{"compound": "(101)-oriented alpha-cristobalite SiO2 with 4.9 Q3 Si-OH surface sites per nm²", "system": "gain peak (mostly the antisymmetric Si-O stretch of O bonded to two Si) in the infrared difference spectrum (after less before, reacting groups only, field normal to the surface, 20 cm-1 line width) of the step O-H* + SiMe3(NC4H8) → O-SiMe2(NC4H8)* + CH4, lateral cell size 1.6 nm²", "method": "r2SCAN+rVV10", "remark": "not checked against measurements; the product may have lower forms", "increase in infrared intensity per cell (equivalent single line of the same height) [km/mol]": 280}